{"compound": "rhombohedral Al3GePt4", "space_group": "R3", "system": "hydrogen interstitial defect", "method": "r²SCAN", "H binding energy (one added atom) [eV]": -1.14, "volume change on inserting one H atom [Å^3]": 6.3, "change in total magnetic moment of the cell on adding one H atom [μ_B]": 0.00}
{"compound": "orthorhombic C2RhTh", "space_group": "Amm2", "method": "r²SCAN", "D_calc [g/cm3]": 10.25, "E_compound − E_competing phases [meV/atom]": 120, "E_coh per atom [eV/atom]": 7.03, "DOS(E_F) [per eV per atom]": 0.44}
{"compound": "rhombohedral Mo5S13V2", "space_group": "R3", "method": "r²SCAN", "D_calc [g/cm3]": 4.61, "E_coh per atom [eV/atom]": 4.80}
{"compound": "Pd/Rh(100) system at a growth temperature of 650 K and a deposition flux of 30 monolayers/s", "method": "PBE barriers and bonds in kinetic Monte Carlo", "base-10 logarithm of the areal density of islands in cm⁻²": 12.29, "seed-layer fraction not covered at 1 monolayers [%]": 2.50}
{"compound": "hexagonal Ba3CaS3Te2", "space_group": "P6_3/mcm", "method": "r²SCAN", "volume per atom [Å^3/atom]": 31.5}
{"compound": "monovacancy in the polar HfO2 polymorph (3-fold coordinated site, Δμ(O) = −3.9 eV)", "method": "VASP (PBEsol, Makov-Payne)", "ionic relaxation energy for the first excess electron [eV]": 1.01, "effective correlation energy U [eV]": 0.431, "binding energy (BE) [eV]": 0.000}
{"compound": "trigonal Ho3Ir2Pt", "space_group": "P-3m1", "method": "r²SCAN", "volume per atom [Å^3/atom]": 19.8}
{"compound": "orthorhombic Cu9Rb2S6", "space_group": "Pmm2", "method": "r²SCAN", "D_calc [g/cm3]": 4.98, "E_compound − E_competing phases [meV/atom]": 59, "E_coh per atom [eV/atom]": 3.64, "DOS(E_F) [per eV per atom]": 0.25}
{"compound": "tetragonal ordered Ba0.5Sr0.5FeO3", "space_group": "P4/mmm", "method": "r²SCAN", "remark": "the magnetic order is undecided", "maximum atomic magnetic moment μ_max [μ_B]": 3.23, "μ_0M_s [T]": 0.79, "modulus of the electron spin polarization P(E_F) [%]": 54, "min(E_non-FM) − E_FM [meV per magnetic atom]": 3}
{"compound": "H3CO–Si(O)–CH2–Si–H surface dimer at a strain of +1.5%", "method": "PBE", "E_strain + E_steric [eV per dimer]": 0.88, "ionization energy [eV]": 3.59}
{"compound": "tetragonal CuPSiZr", "space_group": "P4/nmm", "method": "r²SCAN", "D_calc [g/cm3]": 5.84, "E_compound − E_competing phases [meV/atom]": 20, "E_coh per atom [eV/atom]": 5.20, "DOS(E_F) [per eV per atom]": 0.15}
{"compound": "rhombohedral Cd3Cl8Li2(0001) surface", "space_group": "R-3m", "method": "r²SCAN+rVV10", "surface energy σ [J/m^2]": 0.10}